ωB97M-V/SMD//B3LYP-D4 run on the aqueous cleavage of the Si-N bond of SiCl(OH)2-NHSiH3 (a cluster model of nitride with leftover Cl) by HF2⁻, 3 further explicit waters, etchant at 1 mol/L, associative path (remark: this method missed its lab check) finished: free energy of the pre-reaction complex with respect to the isolated reactants at 25 °C = 5.4 kJ mol⁻¹, G_rel of the intermediate (adduct, 25 °C, separated reactants as reference) = -8.9 kJ mol⁻¹, ΔG_TS2 relative to the free reactants (Si-N breaking, T = 25 °C) = -3.7 kJ mol⁻¹, ΔG_PC relative to isolated reactants (T = 25 °C) = -54.7 kJ mol⁻¹
HSE06 ΔSCF on r²SCAN+rVV10 geometries run on hydroxylated monoclinic HfO2(-111), with 2.3 terminal OH and 2.3 bridging OH per nm², Si atom (bonded to O and 3 C) of intact adsorbed SiMe3(OH), coverage 0.76 per nm² (remark: not checked against measurements) finished: core-level Si 2p3/2 binding-energy shift (relative to Si bonded to O and 3 C in gaseous SiMe3(OH)) = -0.26 eV
HISS run on α-aluminium oxide in R-3c, No. 167, Pt_i defect, μ_tot(q = -1) = 1 μB, μ_tot(q = -2) = 0 μB, q = -2 in a metastable atomic configuration (remark: one charge is never the lowest (negative U)) finished: ΔQ in the one-dimensional configuration coordinate diagram (-1/-2) = 4.71 amu^½ Å, maximum displacement of any atom between the q = -1 and q = -2 geometries = 0.59 Å
HSE06 ΔSCF on r²SCAN geometries run on zinc-blende GaAs in F-43m, Zn on Ga's site next to interstitial Li, charge 0, atom: As with 3 Ga at 2.45 to 2.47 Å, 1 Li at 2.46 Å and 1 Zn at 2.50 Å, 2.5 Å from the defect (remark: such values missed their lab check; one k-point can split like atoms by about 0.3 eV) finished: As 3d core-level shift relative to the perfect crystal = -0.14 eV
hybrid DFT (HSE06) run on polar Pca2₁ phase of HfO2 with 6.25 cat.% Mg and 6.25 cat.% W, fully relaxed, one Hf28Mg2W2O64 special quasirandom structure (SQS), single-domain, x_1 along the long axis and x_3 along P, with P referenced to fluorite (remark: not checked against measurements) finished: elastic constant C11 = 305 GPa, elastic constant C22 = 392 GPa, elastic constant C33 = 389 GPa, elastic constant C23 = 121 GPa, elastic constant C13 = 78 GPa, elastic constant C12 = 115 GPa
DFT (r2SCAN) run on germanium, Li_i-V_Ge, total spin moment of 1 μB in the -2 charge state and 0 μB in the -3 charge state (remark: less sure for a partly filled level; the carrier changes its orbital on the way; depends on the cell's size; from an extrapolated curve; such barriers missed their lab check, and real ones can be far lower) finished: classical h⁺ capture barrier (CCD curve crossing, q_initial = -3) = 1.37 eV
r²SCAN molecular dynamics run on Si(110), with one H on each top Si atom, then modified (added HF: 3.2 per nm²), recoil ejection of SiF3 from the surface, kick along the outward normal to the group SiF3 as a whole, which has 1 Si-Si bond to the surface and whose Si lies 0.97 Å below the highest atom, 1.25 nm² cell at 0 K, one trajectory after a recoil of 5.712 eV finished: potential energy change ΔV at 14.8 fs along the trajectory = 0.64 eV, potential energy change ΔV at 31.3 fs along the trajectory = 1.50 eV, potential energy change ΔV at 49.3 fs along the trajectory = 2.33 eV, potential energy change ΔV at 70.3 fs along the trajectory = 3.14 eV, potential energy change ΔV at 97.3 fs along the trajectory = 4.09 eV, potential energy change ΔV at 133.3 fs along the trajectory = 4.42 eV
rev-vdW-DF2 run on TiO2 (anatase, (101) surface, no adsorbates), ordered monolayer of the carboxylic acid C7H5F9O2 (R-COOH → RCOO* + H*, R = 1H,1H,2H,2H-perfluorohexyl, H* on a surface anion), packing density 3.45 molecules/nm², 2 per supercell (remark: this kind of calculation missed its lab check; such tilts were far too large) finished: average angle between the molecular tails and the surface normal = 34.5 °
hybrid DFT (HSE06) run on C on O's site with added H near the interface of amorphous Al2O3 on β-Ga2O3(-201), 3.4 Å into β-Ga2O3 from interface 1 (remark: one site in one model; includes a wider rearrangement of the stack; an unsure charge correction; its depth differs with its charge; the passivant doesn't stay bonded at the defect; not checked against measurements) finished: binding energy (positive if bound) relative to interstitial H 4.3 Å into the β-Ga2O3 (Fermi level at the VBM of β-Ga2O3) = -0.56 eV, binding energy (positive if bound) relative to interstitial H 4.3 Å into the β-Ga2O3 (Fermi level at mid-gap of β-Ga2O3) = -0.56 eV
HSE06+D3(BJ) run on Se vacancy–O complex near the amorphous Al2O3/monolayer WSe2 interface, 1L-WSe2 side of interface 1, defect-interface separation 1.6 Å (remark: one site in one model; one charge is only metastable; includes a wider rearrangement of the stack; this method missed its lab check) finished: ε(0/-1) − E_VBM (monolayer WSe2) = 1.88 eV
harmonic transition-state theory on rev-vdW-DF2 run on reaction SiCl* → Cl* + Si* on Ni-terminated δ-Ni2Si(100) (axes b < a < c) precovered with 15.3 Si per nm², periodic surface cell of 1.05 square nanometres (remark: this method missed its lab check on clean surfaces' barriers; the barrier may be too high, as the path starts above the reactants' lowest state) finished: common logarithm of the rate constant of the back reaction in s⁻¹ per site, at 300 °C and unit coverages = 5.6
LAK with a full core hole on r²SCAN geometries run on amorphous In-Zn oxide (In:Zn = 1:5), O atom (neighbours Zn at 1.97 Å (which has 4 O), Zn at 2.03 Å (5 O), In at 2.21 Å (6 O), In at 2.22 Å (6 O); 3.74 Å from the defect) at an O vacancy (charge +2; the missing O was bonded to 3 In; nearest metals In at 2.1 Å, In at 2.3 Å, In at 2.9 Å, Zn at 2.9 Å and Zn at 3.1 Å), 1 eV broadening, energy scale calibrated to ZnO's measured peak (remark: such values missed their lab check; a learned potential made the glass; includes a lasting rearrangement of the glass) finished: leading-edge position of the O K-edge XAS at σ_abs = 0.25 Mb = 531.56 eV, intensity-weighted mean energy of the O K-edge absorption (528–548 eV) = 538.40 eV, energy position of peak 1 of 3 in the O K-edge X-ray absorption near-edge structure = 533.6 eV, position of the 2nd of 3 oxygen K-edge absorption peaks = 537.0 eV, position of the 3rd of 3 oxygen K-edge X-ray absorption peaks = 539.1 eV
DFT-PBEsol run on ZrN in Fm-3m, under a constant hydrostatic pressure of 8 GPa, in tension along [100], other stresses relaxed, stress and strain counted from the hydrostatic state finished: σ_true (tension, ε = 1%) = 5.74 GPa, σ_true (tension, ε = 2.5%) = 13.3 GPa, σ_true (tension, ε = 5%) = 23.6 GPa, σ_true (tension, ε = 7.5%) = 31.0 GPa
ωB97X-D3(BJ) run on gas-phase SiH2Cl2 oxidative addition to Rh(Me-amd)(CO)2 (product Rh(Me-amd)(SiH2Cl)Cl(CO)2), Me-amd: N,N'-dimethylacetamidinate (remark: the path may end in a higher isomer of the product) finished: molar reaction entropy Δ_rS at T = 298 K and p = 1 bar = -181.2 J/(mol K), zero-point energy correction to the reaction enthalpy = 5.8 kJ mol⁻¹
DD-RSH-CAM run on zirconium orthosilicate in I4_1/amd, No. 141, C_Si defect finished: emission linewidth at 300 K for electron capture by the +1 charge state = 0.78 eV
r²SCAN-D4/SMD//B3LYP-D4 run on wet-etch reaction in which aqueous F⁻ breaks the Si-Si bond of silicon modeled as a Si(OH)3-Si(SiH3)3 cluster, microsolvated by 3 extra waters, 1 mol/L etchant, associative route (remark: this method missed its lab check; the vibrations don't confirm a saddle) finished: ΔG_TS2 (Si-Si breaking, T = 25 °C, relative to the free reactants) = 23.7 kJ mol⁻¹
r²SCAN+rVV10 run on hydroxylated bixbyite In2O3(111), OH_br density = 3.4 nm⁻² (br = bridging), reaction O-H* + Zr(NMe2)4 → O-Zr(NMe2)3* + HNMe2 (first ligand exchange), 1.78 nm² simulation cell finished: Bader atomic charge Q(H) of the reacting atom in the transition-state structure = 0.58 e, Bader atomic charge Q(Zr) of the reacting atom in the transition-state structure = 2.48 e, Bader atomic charge Q(N) of the reacting atom in the transition-state structure = -1.23 e
DFT (r2SCAN) run on interstitial H in amorphous In-Hf-Zn oxide (In:Hf:Zn = 3:1:2), mean over O sites bonded to 2 Hf + 1 Zn (remark: a learned potential made the glass; not checked against measurements) finished: energy offset from the mean O site, q = +1 = -0.08 eV
PBEsol on rescaled r²SCAN geometries run on aluminum in Fm-3m, No. 225, complex of off-centre F_Al with one H interstitial, 108-site cell, d(F–H) = 2.66 Å, 1 host neighbor in common, CN(F–Al) = 3, CN(H–Al) = 4 (remark: not checked against measurements; may include binding to the vacancy beside F; the interaction reaches far, so further shells and periodic images may matter) finished: binding energy E_b (positive values indicate an attractive interaction) = 0.013 eV
DD-PBE0 on HSE06 geometries run on beta-silicon nitride in P6_3/m, No. 176, Si_N-Ge_Si, charge +2, spin 1/2, on the N site with 3 Si at a mean 1.74 Å, about Cs symmetry, nucleus: N with 3 Si at 1.72 to 1.74 Å, 3.99 Å from the atom with the most spin, mean of 2 alike finished: ¹⁴N isotropic hyperfine coupling constant = 1.70 MHz, ¹⁴N anisotropic hyperfine constant b (A∥ = a + 2b) = 0.59 MHz, ¹⁴N quadrupole coupling constant e²qQ/h = -2.30 MHz, site spin magnetisation (Voronoi-cell integration) = 0.009 electrons
DFT (r2SCAN) run on zirconium at the coincidence-lattice interface between the (110) face of Mo and the (0001) face of Ru, 1 solute per 1.05 nm², 15:16 surface unit cell match, twist angle 24.7°, Ru strain 3% and 0.9% (remark: not checked against measurements; an idealized interface, with no sites tried inside the Ru) finished: FS segregation energy on the Ru side of the fracture (reference: substitutional solute in bulk Mo, negative = bound) = -0.85 eV
r²SCAN+rVV10 run on Mg_4 cluster on α-cristobalite SiO2(101) with 4.9 single silanols per nm², not reacted with the substrate (remark: this method missed its lab check; may include a change of the surface itself) finished: energy change on going from the flat-lying to the heaped or upright form = -0.75 eV
r²SCAN+rVV10 run on adsorbate-free Rh(111), band of the in-plane vibration of H bonded to three Rh (the lower in wavenumber of 2 such; one mode per cell) at the reacting site before the step F* + H* → HF (earlier: HF dissociates at a bond to H), slab model with a cell area of 1.0 nm² (remark: not checked against measurements) finished: IR band intensity per simulation cell (electric field along the surface normal) = 0.0 km/mol
ωB97M-V//ωB97X-D3(BJ) run on gas-phase formation of MoO(OH)2Cl2 and HCl from MoO(OH)Cl3 and H2O by protonolysis (remark: this method missed its lab check on activation energies) finished: enthalpic barrier at 298 K from infinitely separated reactants along the singlet reaction path = -2.6 kJ mol⁻¹